Computed values

HSE predicts that Hg at the Hf position (Hg_Hf) in monoclinic HfO₂ (net magnetization 0 μB (q = +2), 1 μB (q = +1)) (remark: the host also self-traps holes; such barriers missed their lab check, and real ones can be far lower) has a classical capture barrier from the configuration-coordinate curves (hole capture at charge +1) of 0.01 eV and a Marcus capture barrier (hole capture at charge +1) of 0.01 eV. HSE gives a substitutional C impurity complexed with a substitutional As impurity (C_Si–As_Si) in Si-I (net magnetization 0 μB (q = +1), 1 μB (q = 0)) (remark: the pair isn't bound at some charges; from an extrapolated curve; such barriers missed their lab check, and real ones can be far lower) a classical capture barrier from the configuration-coordinate curves (electron capture at charge +1) of 0.00 eV, a Marcus capture barrier (electron capture at charge +1) of 0.00 eV and a Marcus capture barrier (hole capture at charge 0) of 0.00 eV.